Computed values

crystal	space group	system	method	remark	uniaxial stress (+ tensile, − compressive) [GPa]
lanthanum yttrium aluminum oxide LaYAl₂O₆	No. 155	+1.2% uniaxial strain along [11-20]	r²SCAN+D3(BJ)	-	4.166
InAl₅ intermetallic	No. 10	+1.2% uniaxial strain along [001]	DFT-PBE	-	1.489
ordered Ba₀.₅Sr₀.₅Hf₀.₅Ti₀.₅O₃	No. 8	-2% uniaxial strain along [001]	DFT-PBE	-	-5.016
Tl-2201 (Tl₂Ba₂CuO₆)	No. 139	-1.5% uniaxial strain along [001]	DFT-PBEsol	doubtful	-1.370
Th₂Sn₃Bi₃ intermetallic	No. 166	-3% uniaxial strain along [0001]	DFT-r2SCAN	-	-2.451
Co3NiCu	R3m	-0.8% uniaxial strain along [0001]	DFT-PBEsol	doubtful	-2.899
cesium copper oxide Cs₃CuO	No. 194	+1% uniaxial strain along [1-100], other dimensions held	DFT-PBEsol	doubtful	0.128
Ge₂Si	No. 31	-4.5% uniaxial strain along [001], other dimensions held	DFT (LDA)	-	-6.215
LuSc2N3	Immm	+2.4% uniaxial strain along [001], other dimensions held	DFT-PBE	-	8.684
CaFeSi₂O₆	No. 15	-2.25% uniaxial strain along [001], other dimensions held	DFT-r2SCAN	-	-6.241
In2ScGaO6	R3	-2.4% uniaxial strain along [11-20], other dimensions held	DFT-PBE	-	-7.208
barium lead zirconium oxide BaPbZr₂O₆	No. 123	-4.5% uniaxial strain along [110], other dimensions held	DFT (LDA)	-	-15.28